DFT results

| Crystal | System | Functional | Remark | Result | lab value |
|---|---|---|---|---|---|
| Zn-for-Ga substitution at the Ag/GaAs interface, Ag(110) on GaAs(110) | 2.2·10¹⁴ at./cm² | DFT-r2SCAN | an idealized interface; this method failed its lab check on Si and Ge | n-type SBH 0.61 eV; barrier height for hole injection from the contact 0.35 eV | - |
| tetragonal Nb5Ge3(110) deposited on tetragonal HfO2(100) | - | r2SCAN+rVV10 with HSE06 band edges | this method failed a lab check: a barrier's change between two metals on one substrate | n-type Schottky barrier height 2.13 eV; p-type Schottky barrier height 4.17 eV | - |
| spinel-structured ZnGa2O4(001)/Pd(111) interface | - | r2SCAN+rVV10 with HSE06 band edges | - | n-type Schottky barrier height 1.67 eV | - |
| Be replacing Al, Ga or In at the interface of In0.5Al0.5P grown on (001) In0.5Ga0.5P | 1.55·10¹⁴ at./cm² | DFT-HSE06 | - | ΔE (substituting for Ga in bulk In0.5Ga0.5P, relative to the main interface site) -0.03 eV; relative energy for Ga-site substitution in the fourth In0.5Ga0.5P atomic layer (main interface site = 0) 0.00 eV; substitutional impurity energy on the gallium site in the second atomic plane of In0.5Ga0.5P, referenced to the principal interface site 0.03 eV; ΔE (substituting for Al in bulk In0.5Al0.5P, relative to the main interface site) 0.18 eV | - |
| Ru3W/a-Al2O3 interface | - | DFT-r2SCAN | a learned potential made the glass; this method failed a lab check: effective work function on HfO₂ | effective workfunction Φ_eff 4.469 eV | - |
| ScNi on Si(110) | - | DFT-r2SCAN | - | interfacial energy -0.49 J m-2 | - |
| P-62m Pt2Ge(10-11) on P63/mmc InGaO3(10-12) | - | r2SCAN+rVV10 | this method failed a lab check: work of separation | interfacial work of separation 1.72 J m-2 | - |
| orthorhombic Cu2GeTe3(010)/orthorhombic Sb2Se3(100) junction | - | r2SCAN+rVV10 | this method failed a lab check: work of separation | interfacial work of separation 0.22 J m-2 | - |
| I-42d CuGaTe2(110) on I-42d CuAlTe2(110) | - | DFT-HSE06 | this method missed its lab check | conduction-band edge of the film above that of the substrate -0.66 eV | - |
| VGe2 on top of InAlP2(110) | - | DFT-r2SCAN | - | interfacial energy 1.04 J m-2 | - |
| ZrZn2 on top of β-Ga2O3(-201) | - | DFT-r2SCAN | - | interfacial energy -2.32 J m-2 | - |
| rhombohedral InSe(0001) covered by orthorhombic Sr2SnS4(010) | - | r2SCAN+rVV10 with HSE06 band edges | - | valence-band edge of the film above that of the substrate 0.22 eV; conduction-band edge of the film above that of the substrate 2.68 eV | - |
| ZrOs2 on top of Si(111) | - | DFT-r2SCAN | - | interfacial energy 0.06 J m-2 | - |
| cubic CdSe(110) covered by tetragonal CuGaTe2(110) | - | r2SCAN+rVV10 with HSE06 band edges | - | valence-band edge of the film above that of the substrate 1.07 eV | - |
| MoTi/a-Al2O3 interface | - | DFT-r2SCAN | a learned potential made the glass | Φ_m of the separated electrode 3.683 eV; W_sep (unrelaxed) 2.922 J m-2 | - |
| tetragonal CuMnAs(001)/triclinic Nb2Se9(001) junction | - | r2SCAN+rVV10 | - | minimum interfacial distance 2.39 Å; interfacial dipole -0.32 eV | - |
| tetragonal TaO2(100)/tetragonal SrO2(001) junction | - | r2SCAN+rVV10 | - | minimum interfacial distance 2.45 Å; interfacial dipole -0.08 eV | - |
| cubic Nb(110) deposited on hexagonal MoSe2(0001) | - | r2SCAN+rVV10 with HSE06 band edges | this method failed a lab check: a barrier's change between two metals on one substrate | n-type Schottky barrier height 0.58 eV; p-type Schottky barrier height 0.83 eV | - |
| largely disordered LuW/a-Al2O3 interface | - | r2SCAN with HSE06 band edges | a learned potential made the glass; doubtful | p-type Schottky barrier height 5.07 eV | - |
| N solute in Cu at 500 K | - | DFT-r2SCAN | - | intergranular segregation free energy -0.618 eV; strongest segregation energy -0.872 eV; solute misfit volume 9.884 Å^3 | - |
| tetragonal NdOBr(001)/cubic TiPtGe(110) junction | - | r2SCAN+rVV10 | - | interfacial work of separation 0.45 J m-2; minimum interfacial distance 2.72 Å; interfacial dipole -0.56 eV | - |
| CdSe/GaSb heterojunction on a (110) GaSb substrate | - | HSE06 + SOC | this method failed a lab check: barrier for electrons | conduction-band edge of the second layer above that of the first layer 0.678 eV | - |
| interface between a-La0.8Si0.2O1.6 and 1L WS2 | - | r2SCAN with hybrid band edges | a learned potential made the glass; this method failed its lab check | conduction-band edge of the insulator above that of the semiconductor 3.402 eV; valence-band edge of the semiconductor above that of the insulator 0.341 eV | - |
| MgTe/Hg0.5625Cd0.1875Mg0.25Te heterojunction on a (001) CdTe substrate | - | HSE06 + SOC | - | conduction-band edge of the second layer above that of the first layer -1.472 eV; valence-band edge of the first layer above that of the second layer -0.780 eV; theoretical energy gap of the first layer 2.935 eV; theoretical energy gap of the second layer 0.682 eV | - |
| P-3m1 ZrSe2(0001) on I41/a CaWO4(112) | - | r2SCAN+rVV10 | - | interfacial work of separation 0.27 J m-2; minimum interfacial distance 2.86 Å; interfacial dipole -0.08 eV | - |
| gallium replacing silicon at the interface between NiSi(100) and Si(111) | 1.3·10¹⁴ at./cm² | DFT-HSE06 | the contact is strongly strained; the reference site may not be converged; an idealized interface; the same calculation in r2SCAN failed its lab check | segregation energy relative to bulk silicon -1.18 eV; interfacial segregation energy relative to bulk NiSi -0.36 eV; impurity energy in bulk NiSi relative to bulk silicon -0.82 eV | - |
| ZrIr3 on top of Si(100) | - | r2SCAN with HSE06 band edges | this method failed its lab check | n-type Schottky barrier height 0.50 eV; p-type Schottky barrier height 0.62 eV | - |
| orthorhombic Cu2HgSiS4(010)/monoclinic As2Te3(001) junction | - | r2SCAN+rVV10 | - | interfacial work of separation 0.30 J m-2; minimum interfacial distance 2.42 Å; interfacial dipole 0.12 eV | - |
| PtTeS on MoS2 | - | r2SCAN+rVV10 | - | interfacial binding energy (E_b) 16.22 meV/Å²; interlayer spacing 3.384 Å; interfacial dipole 0.088 eV | - |
| B-type pentoxide-structured Ta2O5(110)/Rh(111) interface | - | r2SCAN+rVV10 | - | interfacial separation 2.09 Å | - |
| GaAs/AlAs heterojunction on a (001) AlP0.6875Sb0.3125 substrate | - | HSE06 + SOC | - | conduction-band edge of the second layer above that of the first layer 0.135 eV; valence-band edge of the first layer above that of the second layer 0.603 eV; theoretical energy gap of the first layer 1.227 eV; theoretical energy gap of the second layer 1.966 eV | the interface of GaAs with AlAs: conduction band offset = 0.29 eV (AlAs's edge is the higher, 300 K), valence band offset = 0.44 eV (GaAs's edge is the higher, 300 K) |
| PbHfO3/LaInO3 heterojunction on a (001) YSc0.25Lu0.75O3 substrate | - | a dielectric-dependent hybrid + SOC | - | valence-band edge of the first layer above that of the second layer 0.599 eV; theoretical energy gap of the first layer 3.427 eV; theoretical energy gap of the second layer 4.899 eV | - |